crystal; system; functional; remark; result
hydroxylated α-cristobalite SiO2(101) (single silanols, 4.9 OH/nm²); "band of the skeletal bend at N bonded to two C, Hf and N (mixed with the skeletal bend at Hf bonded to two Cl, two N and two O; 2 modes per cell) at the reacting site after the step O-HfCl3* + Me2NNH2 → O-HfCl2(NHNMe2)* + HCl (earlier: HfCl4 binds at O-H and loses Cl as HCl), 1.6 nm² surface cell"; rev-vdW-DF2; "such values missed their lab check in r2SCAN+rVV10; the product may have lower forms"; harmonic vibrational frequency (intensity-weighted average) 466 cm-1
zinc-blende AsGa; Ir_Ga center, net spin moment: 1 μB for charge +1, 2 μB for charge 0; HSE06 + one-dimensional multiphonon theory; "the spin is unsure; from an extrapolated curve; other routes probably dominate; such values missed their lab check badly, and real capture can be far faster"; "σ_p (direct multiphonon, 300 K, q = 0) 1.3e-17 cm²; σ_p (direct multiphonon, 150 K, q = 0) 2.1e-19 cm²; σ_p (direct multiphonon, 450 K, q = 0) 1e-16 cm²; hole capture coefficient C_p at 300 K by direct multiphonon capture, initial charge state 0 1.9e-10 cm³/s; E_a of the hole-capture cross-section σ_p(T) around 300 K (initial charge state q = 0) 0.15 eV"
a-InZnO (In:Zn = 1:2); "Zn atom (bonded to 4 O; 3.98 Å from the defect) at an O vacancy holding one H (charge -1; as H on metal; the missing O was bonded to 3 Zn; nearest metals Zn at 1.7 Å, Zn at 1.7 Å, Zn at 2.8 Å, Zn at 3.1 Å and In at 3.1 Å)"; DFT-r2SCAN; "such values missed their lab check; a learned potential made the glass; it may ionize in a larger cell; metals trap two of the electrons, and in HSE06 such forms are almost never as stable as charge +1; includes a lasting rearrangement of the glass"; "C_Q(⁶⁷Zn) 17.0 MHz; quadrupolar asymmetry parameter η_Q 0.57"
wurtzite AlN; Y_Al center, charge +1, spin 1/2, about Cs symmetry, nucleus: Al with 4 N at 1.86 to 1.90 Å, 5.27 Å from the atom with the most spin, mean of 2 alike; DD-PBE0 on HSE06 geometries; -; "²⁷Al C_Q 2.39 MHz; integrated spin magnetization in the atom's Voronoi volume 0.000 electrons"
amorphous In-Ga-Zn oxide (In:Ga:Zn = 2:3:1); "O atom (bonded to 3 Ga; 3.51 Å from the defect) at interstitial H (charge -1; as a hydroxyl; nearest metals Ga at 2.6 Å, Ga at 2.6 Å, Ga at 2.8 Å, Ga at 3.4 Å and Zn at 3.4 Å)"; DFT-r2SCAN; "such values missed their lab check; a learned potential made the glass; it may ionize in a larger cell; metals trap two of the electrons, and in HSE06 such forms are almost never as stable as charge +1"; "¹⁷O QCC (C_Q) 3.48 MHz; quadrupolar asymmetry parameter η_Q 0.37"
bare Nb(110) following hydrogen adsorption, 6.5 × 10¹⁴ cm⁻² H added; reaction 1/2 H2(g) → H(surface), 0.92 nm² supercell; RPBE//r2SCAN+rVV10; r2SCAN+rVV10 missed its lab check; "average reaction energy from zero to this coverage -0.84 eV; mean energy of reaction for raising the coverage from 4.3 per nm² to this value -0.86 eV"
Al(CH3)2Cl adsorbed on η2-CuAl(001) terminated by Al and Cu (axes b < c < a); -; detailed balance with unit sticking on optB88-vdW//rev-vdW-DF2; the same calculation in rev-vdW-DF2 missed its lab check on binding energies; "log10 of the rate constant for desorption in s⁻¹ at 200 °C 1.2; log10 of the rate constant for desorption in s⁻¹ at 300 °C 4.1; log10 of the rate constant for desorption in s⁻¹ at 400 °C 6.1"
prereaction complex for the ligand exchange SiH2(OCH3)2(g) + AlH3(g) → SiH3OCH3(g) + AlH2(CH3O)(g); S = 0; ωB97X-D3(BJ); -; "d(Al–O) for the bond formed by the reaction 1.96 Å; Mayer bond order (MBO) of the Al–O bond created during the reaction 0.44"
a shorted capacitor of wurtzite Al0.86B0.14N (0001) between Rh(111) electrodes; 8 cation planes thick, ordered alloy with zigzag chains of the rarer cation, fcc Rh strained to fit the film, abrupt single-domain model; r2SCAN+rVV10; "this method missed its lab check; includes any change in the interface's bonding"; "n-type SBH difference between polarization states (away from minus toward the electrode) 0.91 eV; screening length λ_eff 0.030 Å"
Cl loss from adsorbed SiCl4 to give SiCl3* and Cl* on the Co/Si termination of CoSi(100) after preadsorption of 3.4 CO/nm²; supercell area of 1.17 nm²; RPBE//rev-vdW-DF2; "any barrier to entering the layer is left out; DFT didn't follow the whole path"; E_TS − E(gas-phase reactant) 0.94 eV
CH3CH2OH* → CH3CH2O* + H* on Ru(0001) with 2.9 trimethylenemethane units per nm² preadsorbed; 1.02 nm² cell, tmm: trimethylenemethane; RPBE//rev-vdW-DF2; not checked against measurements; reaction energy relative to isolated adsorbed species, without coadsorbate interactions 0.70 eV
H elimination from Mo((CH3)3CN)2Cl2* to Mo(CH3C(CH2)(CH3)N)((CH3)3CN)Cl2* + H* on the Al-covered (14.3 per nm²) (110) face of molybdenum; supercell area of 1.75 nm²; harmonic transition-state theory on rev-vdW-DF2; "this method missed its lab check on clean surfaces' barriers; an adsorbed state may be short-lived; it may split as it lands; may be too fast, as any rise to the separated fragments isn't counted"; "log10 of the forward rate coefficient in s⁻¹ at 200 °C 4.5; log10 of the forward rate coefficient in s⁻¹ at 300 °C 5.9; log10 of the forward rate coefficient in s⁻¹ at 400 °C 7.0"